First-principles data

compound; case; functional; remark; log10 of the rate constant of the reaction from the adsorbed state in s⁻¹ (250 °C)
amorphous SiO2 with 4.1 OH per nm²; reaction O-H* + HfCp(NMe2)3 → O-Hf(NMe2)3* + CpH (HfCp(NMe2)3 = (cyclopentadienyl)tris(dimethylamido)hafnium), 1.45 nm² cell, gas at 10 Pa; transition-state theory on ωB97M-V//r2SCAN+rVV10; "r2SCAN+rVV10 missed its lab check on sticking probabilities; a lower path may exist; one patch of a glass that a learned potential made; the slab has a lower form; with estimated vibrations"; -2.1
bare TiN(100) surface; "reaction Ru(dmbd)(CO)3 → RuC9H10O3* (in which its C bonds to the surface's N; Ru(dmbd)(CO)3 = tricarbonyl(2,3-dimethylbutadiene)ruthenium), 1.16 nm² cell, gas at 10 Pa"; transition-state theory on optB88-vdW//r2SCAN+rVV10; r2SCAN+rVV10 missed its lab check on sticking probabilities; 6.3
amorphous HfO2 with 6.7 OH per nm²; "reaction [C4H9S]* + Hf(MeCp)2Me2 → Me* + [C4H9S]Hf(MeCp)2Me (Hf(MeCp)2Me2 = dimethylbis(methylcyclopentadienyl)hafnium) at a full inhibitor layer of butanethiol (bound by BuSH + OH* → C4H9S* + H2O; 3.3 per nm²), less one molecule per cell,, 1.19 nm² cell, gas at 10 Pa"; transition-state theory on HSE06-D3(BJ)//r2SCAN+rVV10; "not checked against measurements; one patch of a glass that a learned potential made; with estimated vibrations"; -0.7
a-Al2O3 (7.2 OH/nm²); reaction MoCp2H2 → MoH(C5H5)2* + H* (MoCp2H2 = bis(cyclopentadienyl)dihydridomolybdenum), 1.11 nm² cell, gas at 10 Pa; transition-state theory on ωB97M-V//r2SCAN+rVV10; "r2SCAN+rVV10 missed its lab check on sticking probabilities; one patch of a glass that a learned potential made; the slab has a lower form; with estimated vibrations"; -6.4
bare W(110); "reaction [C5H14NSi]* + HfI4 → I* + [C5H14NSi]HfI3* at a full inhibitor layer of (dimethylamino)trimethylsilane (bound by SiMe3(NMe2) → SiC5H14N* + ½ H2; 2.0 per nm²), 1.48 nm² cell, gas at 10 Pa"; transition-state theory on rev-vdW-DF2//r2SCAN+rVV10; "not checked against measurements; the top may be a constrained point on the way into the layer; with estimated vibrations"; 1.0
β-Si3N4(0001) with 6.0 OH and 6.0 NH per nm², carrying the product of O-H* + MoOF4 → O-MoOF3* + HF; reaction MoOF3* + H2 → MoHF3(OH)*, 1.50 nm² cell, gas at 10 Pa; transition-state theory on rev-vdW-DF2//r2SCAN+rVV10; "not checked against measurements; the precursor's own reaction is doubtful; the slab has a lower form; with estimated vibrations"; -9.6
Cu2O(100) model of the Cu native oxide, with 5.6 bridging OH sites per nm²; reaction HfCp2Cl2 → Hf(C5H5)2Cl* + Cl* (HfCp2Cl2 = dichlorobis(cyclopentadienyl)hafnium), 1.43 nm² cell, gas at 10 Pa; transition-state theory on optB88-vdW//r2SCAN+rVV10; "r2SCAN+rVV10 missed its lab check on sticking probabilities; with estimated vibrations"; 10.3
bare Ru(0001); "reaction Ta(NMe2)5 → Ta(NMe2)4* + NMe2* (Ta(NMe2)5 = pentakis(dimethylamido)tantalum) at a full inhibitor layer of butanethiol (bound by BuSH → C4H9S* + ½ H2; 5.7 per nm²), less one molecule per cell,, 1.57 nm² cell, gas at 10 Pa"; transition-state theory on rev-vdW-DF2//r2SCAN+rVV10; "not checked against measurements; from a constrained structure, not a true saddle; with estimated vibrations"; -54.1
a-TiO2 (4.1 OH/nm²); "reaction AcOH → OAc* + H* (by O-H scission; AcOH = acetic acid), 1.46 nm² cell, gas at 10 Pa"; transition-state theory on rev-vdW-DF2//r2SCAN+rVV10; "this method missed its lab check on sticking probabilities; one patch of a glass that a learned potential made; with estimated vibrations"; 10.8
monoclinic ZrO2(-111), hydroxylated (4.5 bridging OH per nm²); reaction aniline → NHPh* + H* (by N-H scission), 1.33 nm² cell, gas at 10 Pa; transition-state theory on HSE06-D3(BJ)//r2SCAN+rVV10; "r2SCAN+rVV10 missed its lab check on sticking probabilities; includes a rearrangement of the surface; with estimated vibrations"; 4.8